Computed values

compound & space group & theory & remark & result \\
\hline
CuSiPS & R3m & PBEsol & - & elastic constant C44 43.71 GPa; Poisson's ratio (Hill average) 0.297; longitudinal speed of sound in a polycrystal 6.642 km/s; transverse speed of sound in a polycrystal 3.569 km/s; elastic Debye temperature 457.6 K \\
CaAuZn2Si & I4mm & MACE-MPA-0 (machine-learned potential) & - & elastic constant C44 36.71 GPa; Poisson's ratio (Hill average) 0.312; longitudinal speed of sound in a polycrystal 4.032 km/s; transverse speed of sound in a polycrystal 2.106 km/s; elastic Debye temperature 262.4 K \\
ordered Ba2Si0.5Ge0.5 & R-3m & PET-OMAD-S (machine-learned potential) & - & elastic constant C44 16.04 GPa; Poisson's ratio (Hill average) 0.257; longitudinal speed of sound in a polycrystal 2.594 km/s; transverse speed of sound in a polycrystal 1.483 km/s; elastic Debye temperature 142.2 K \\
ordered In0.5Ga1.5NAs & P3m1 & PBEsol & - & elastic constant C44 26.23 GPa; Poisson's ratio (Hill average) 0.337; Vickers hardness (empirical estimate) 4.784 GPa; longitudinal speed of sound in a polycrystal 4.668 km/s; transverse speed of sound in a polycrystal 2.313 km/s; elastic Debye temperature 297.2 K \\
Rb2CdBr4 & I4/mmm & MACE-MPA-0 (machine-learned potential) & - & elastic constant C44 4.38 GPa; Poisson's ratio (Hill average) 0.311; longitudinal speed of sound in a polycrystal 2.375 km/s; transverse speed of sound in a polycrystal 1.244 km/s; elastic Debye temperature 121.9 K \\
LaZnSi & P63/mmc & PET-OMat-S (machine-learned potential) & - & elastic constant C44 59.54 GPa; Poisson's ratio (Hill average) 0.205; longitudinal speed of sound in a polycrystal 5.071 km/s; transverse speed of sound in a polycrystal 3.090 km/s; elastic Debye temperature 359.3 K \\
Ba3VSe5 & I4/mcm & MACE-MPA-0+D3(BJ) (machine-learned potential) & - & elastic constant C44 31.70 GPa; Poisson's ratio (Hill average) 0.259; longitudinal speed of sound in a polycrystal 3.540 km/s; transverse speed of sound in a polycrystal 2.020 km/s; elastic Debye temperature 217.3 K \\
FrPbF3 & R3c & PET-MAD-S 1.6 (machine-learned potential) & doubtful & elastic constant C44 27.95 GPa; Poisson's ratio (Hill average) 0.316; longitudinal speed of sound in a polycrystal 3.220 km/s; transverse speed of sound in a polycrystal 1.669 km/s; elastic Debye temperature 196.0 K \\
FrKF2 & R-3m & PET-MAD-S 1.6 (machine-learned potential) & - & elastic constant C44 12.22 GPa; Poisson's ratio (Hill average) 0.327; longitudinal speed of sound in a polycrystal 2.865 km/s; transverse speed of sound in a polycrystal 1.454 km/s; elastic Debye temperature 167.0 K \\
YScCS & P-3m1 & PET-MAD-S 1.6 (machine-learned potential) & - & elastic constant C44 78.05 GPa; Poisson's ratio (Hill average) 0.194; longitudinal speed of sound in a polycrystal 7.071 km/s; transverse speed of sound in a polycrystal 4.357 km/s; elastic Debye temperature 553.0 K \\
BaScAu2Ga2 & P-3m1 & PET-OMAD-S (machine-learned potential) & - & elastic constant C44 19.03 GPa; Poisson's ratio (Hill average) 0.305; longitudinal speed of sound in a polycrystal 3.501 km/s; transverse speed of sound in a polycrystal 1.855 km/s; elastic Debye temperature 218.7 K \\
Cu2Zn4GeSi & P-6m2 & MACE-MPA-0 (machine-learned potential) & - & elastic constant C44 8.17 GPa; Poisson's ratio (Hill average) 0.436; longitudinal speed of sound in a polycrystal 4.007 km/s; transverse speed of sound in a polycrystal 1.352 km/s; elastic Debye temperature 185.0 K \\
BaRh3Ge2 & P6/mmm & PBEsol & - & elastic constant C44 78.06 GPa; Drude plasma energy (mean over directions) 4.339 eV; Drude plasma energy (in the basal plane) 2.714 eV; Drude plasma energy (along c) 6.462 eV; resistivity times mean free path, ρλ (mean over directions) 18.36 10⁻¹⁶ Ω m²; resistivity times mean free path, ρλ (in the basal plane) 36.87 10⁻¹⁶ Ω m² \\
Sr3Al2S6 & I4/mmm & PBEsol & - & elastic constant C44 18.09 GPa; Poisson's ratio (Hill average) 0.368 \\
ordered Cd0.25Hg0.25Zn0.5Te & P-42m & PET-OMat-S+D3(BJ) (machine-learned potential) & - & elastic constant C44 24.11 GPa; Poisson's ratio (Hill average) 0.331; longitudinal speed of sound in a polycrystal 3.227 km/s; transverse speed of sound in a polycrystal 1.621 km/s; elastic Debye temperature 171.6 K \\
Ca2RuGa3 & R-3m & PET-OMat-S (machine-learned potential) & - & elastic constant C44 45.00 GPa; Poisson's ratio (Hill average) 0.271; longitudinal speed of sound in a polycrystal 4.695 km/s; transverse speed of sound in a polycrystal 2.633 km/s; elastic Debye temperature 324.4 K \\